DFT results

compound & space group & system & functional & remark & result \\
\hline
yttrium sesquioxide & P$\bar{4}$2$_{1}$c & +0.8% isotropic strain within the (110) plane & TPSS & doubtful & harmonic mean of the directional hole effective masses 2.982 m₀ \\
ordered Hf$_{0.25}$Ti$_{0.75}$O$_{2}$ & P2 & +2% isotropic strain within the (001) plane & DFT-PBEsol & - & harmonic mean of the directional hole effective masses 1.685 m₀; strain energy per atom 8.201 meV per atom; average in-plane normal stress (+ tensile, − compressive) 6.286 GPa \\
ordered Sn$_{0.5}$Si$_{0.5}$O$_{2}$ & Pmma & 1.5 GPa & DFT-PBE & doubtful & harmonic mean of the directional hole effective masses 1.579 m₀ \\
TiSiO4 & Cmmm & - & PBEsol+U & - & harmonic mean of the directional hole effective masses 1.740 m₀ \\
ordered W$_{0.25}$Mo$_{0.75}$S$_{1.5}$Se$_{0.5}$ & Pm & -1% axial strain in the [010] direction & r2SCAN+D3(BJ) & - & harmonic mean of the directional hole effective masses 0.776 m₀; strain energy per atom 1.341 meV per atom; uniaxial stress (+ tensile, − compressive) -2.203 GPa \\
LiBiHf2O6 & I-42m & - & DFT-PBEsol & doubtful & harmonic mean of the directional hole effective masses 1.335 m₀ \\
Ba$_{2}$ZrPbO$_{6}$ & P4/mmm & +1.2% isotropic strain within the (001) plane & rSCAN & doubtful & harmonic mean of the directional hole effective masses 0.872 m₀ \\
rhombohedral aluminium trifluoride & - & 8 GPa & mBJ & doubtful & harmonic mean of the directional hole effective masses 5.057 m₀ \\